Cu2ZnO4 (I4_1/amd), Cd-on-Zn substitution (CdZn), site fraction 1/4 by PBE0 (remark: not the ground state) -> calculated largest energy gap near the Fermi level 2.275 eV, calculated HOMO-LUMO energy gap ΔE_HL 2.275 eV, net spin magnetization integrated over the cell 16 Bohr magnetons, largest local spin magnetic moment μ_spin 1.108 Bohr magnetons
YIr4Ga6 (I-42m) by HSE06 -> calculated VBM–CBM gap 0.00 eV
NbVFe2 (P4/mmm) by r2SCAN (remark: doubtful) -> N(E) within ~0.4 eV of E_F 0.818 states/eV per atom, near-E_F spin polarization 17.07 %, largest local spin magnetic moment μ_spin 2.296 Bohr magnetons
Fe2Ir5Ni2, (001)-oriented slab, slab thickness of about 11 Å, indexed in the ordered cell, Fe atoms nearest the surface replaced with Mn by r2SCAN -> N(E) within ~0.2 eV of E_F 0.967 states/eV per atom, near-E_F spin polarization -0.18 %, largest local spin magnetic moment μ_spin 3.939 Bohr magnetons
Yb5Au3 (I4/mcm), neutral antisite Au on the Yb sublattice (AuYb) (4-fold site), 32-site supercell, μ_Yb at the Yb-rich limit by MACE-MPA-0 (machine-learned potential) -> E_f 1.56 eV
V6AlSn (Pm-3), In substituting for Al, 1 in 4 by PET-OMat-S (machine-learned potential) -> substitution energy E_sub 0.96 eV
ζ-Nb2O5, Er-on-Nb substitution (ErNb), site fraction 1/8 by DD-RSH-CAM -> net spin magnetization integrated over the cell 5 Bohr magnetons
Sr2GaSbP (P2_1/m), (100)-oriented surface, thickness t = 13.9 Å by r2SCAN -> mean NN distance 2.654 angstrom, separation of the film's two opposite outermost atomic planes 11.92 angstrom, shortest interatomic distance d_min 2.291 angstrom
UReO6 (P4/mmm) by HISS -> N(E) within ~0.4 eV of E_F 0.267 states/eV per atom
W2B (I4/mcm), Ga-on-W substitution (GaW), site fraction 1/16 by HSE06 -> substitution energy E_sub 1.39 eV
Rh3Zn (P6_3/mmc), neutral C in an interstitial position (C_{i}), supercell of 24 atoms by r2SCAN -> N(E) within ~0.4 eV of E_F 0.935 states/eV per atom
Pd7Cu5 (C2/m), (100) surface, 10.8 Å film by PBEsol -> E_vac − E_F 5.09 eV
Fe3Ga2, (10-11)-oriented slab, ~8 Å thick by PBEsol -> N(E) within ~0.2 eV of E_F 0.873 states/eV per atom, near-E_F spin polarization -36.67 %, largest local spin magnetic moment μ_spin 2.263 Bohr magnetons
Mg4Bi3 (I-43d), neutral interstitial Bi (Bi_{i}), supercell of 28 atoms by PBEsol -> N(E) within ~0.4 eV of E_F 0.361 states/eV per atom
Mg2ZrPt3 (P-3m1), neutral missing Pt atom (VPt) (next to 5 Mg and 3 Zr), 36-atom cell, μ_i = μ_i(pure element) by r2SCAN+SOC (remark: doubtful: it includes the strain energy of another functional's geometry) -> E_f 1.53 eV
Ga2B5P6Sb (R3m), neutral Ga-on-B antisite (site 1 of 5), 42-atom cell by HSE03+SOC -> calculated largest energy gap near the Fermi level 0.488 eV, calculated HOMO-LUMO energy gap ΔE_HL 0.488 eV
fluorite-type PtSn2, Sb-on-Sn substitution (SbSn), site fraction 1/16 by LDA -> substitution energy E_sub 0.48 eV
Ag9Cu (P4/m), (110) surface, 9.0 Å film by PBEsol -> N(E) within ~0.2 eV of E_F 0.296 states/eV per atom
MgHf2C (R3m), (11-20)-oriented surface, thickness t = 4.9 Å by BEEF-vdW -> E_vac − E_F 3.59 eV
RbTlI2 (R-3m), Pb substituting for Tl, 1 in 7 by PBEsol (remark: doubtful: the moment doesn't fit the electron count, so bands are partly filled on this k-mesh) -> net spin magnetization integrated over the cell 0.750 Bohr magnetons, largest local spin magnetic moment μ_spin 0.277 Bohr magnetons
Ni7Ru (P-6m2) by MACE-MPA-0 (machine-learned potential) -> mean atomic volume 11.4 Å3/atom
Pd3Cd4 (Immm) by PET-OMat-S (machine-learned potential) -> formation energy -0.35 eV/atom
WTi2O6 (P-31m) by PBEsol -> lowest zone-center optical phonon frequency (negative if imaginary) 150.8 cm^-1
Sr6SeTe5 (C2/m), Cl-on-Te substitution (ClTe) (site 1 of 3), site fraction 1/15 by PBEsol (remark: doubtful) -> substitution energy E_sub -0.41 eV